Computed values

crystal & symmetry & case & theory & result \\
\hline
HfTiO$_4$ (hafnium titanate) & Pmn2$_1$ & (001) biaxial strain, ε = +2.25% & DFT (PBEsol) & largest Ti–ligand distance in the first coordination shell 2.028 Å; (001) out-of-plane strain -3.570 % \\
Ti3CN2 & Immm & -0.8% biaxial strain in the (001) plane & DFT (PBE) & largest Ti–ligand distance in the first coordination shell 2.158 Å; (001) out-of-plane strain 0.439 % \\
SrMnTiSe$_4$ & Imma & - & DFT (PBEsol) & largest Ti–ligand distance in the first coordination shell 2.643 Å \\
Ti$_2$CSi & Pmm2 & - & DFT (PBEsol) & largest Ti–ligand distance in the first coordination shell 2.196 Å \\
ZrTi3O8 & C222 & - & DFT (PBE) & largest Ti–ligand distance in the first coordination shell 2.086 Å \\
TiNbCo$_4$Al$_2$ & Pmm2 & -1% strain applied along the [001] axis & DFT (PBEsol) & largest Ti–ligand distance in the first coordination shell 2.733 Å; average transverse strain 0.410 % \\
NbTi3O8 & C2/m & -2% biaxial strain in the (001) plane & DFT (PBEsol) & largest Ti–ligand distance in the first coordination shell 1.995 Å; (001) out-of-plane strain 2.496 % \\
Ti$_8$BiO$_7$ & Cmmm & (001) biaxial strain, ε = +2.4% & DFT (PBE) & largest Ti–ligand distance in the first coordination shell 2.098 Å; (001) out-of-plane strain -1.581 % \\
TiSiO$_4$ (titanium orthosilicate) & Cmmm & (001) biaxial strain, ε = -0.8% & DFT (PBE) & largest Ti–ligand distance in the first coordination shell 1.999 Å; (001) out-of-plane strain 0.469 % \\
Zr2TiNiSi4 & Pm & -2% biaxial strain in the (010) plane & DFT (PBEsol) & largest Ti–ligand distance in the first coordination shell 2.752 Å; (010) out-of-plane strain 1.800 % \\
pseudobrookite ferric titanate & - & (100) biaxial strain, ε = -1.5% & DFT (PBEsol) & largest Ti–ligand distance in the first coordination shell 2.043 Å; (100) out-of-plane strain 1.547 % \\
Ba$_3$HfTi$_2$O$_9$ & Amm2 & - & r2SCAN meta-GGA & largest Ti–ligand distance in the first coordination shell 1.980 Å \\
Sn$_2$ZrTiO$_6$ & Pmm2 & +3% strain applied along the [001] axis & DFT (PBE) & largest Ti–ligand distance in the first coordination shell 1.714 Å; average transverse strain -0.626 % \\
Hf$_3$TiTe$_8$ & P2/m & (001) biaxial strain, ε = -1.5% & PBE+D3(BJ) & largest Ti–ligand distance in the first coordination shell 2.780 Å; (001) out-of-plane strain 0.756 % \\
TiVGeSi$_3$ & C2 & +0.8% strain applied along the [001] axis & DFT (PBE) & largest Ti–ligand distance in the first coordination shell 2.809 Å; average transverse strain -0.166 % \\
HfTi$_3$N$_2$ & Pmn2$_1$ & (001) biaxial strain, ε = +1.2% & r2SCAN meta-GGA & largest Ti–ligand distance in the first coordination shell 2.114 Å; (001) out-of-plane strain -1.186 % \\